Computed values

| Formula | Space group | Functional | Formation energy from the elements [eV per atom] |
|---|---|---|---|
| DyY | R-3m, no. 166 | LDA | 0.00 |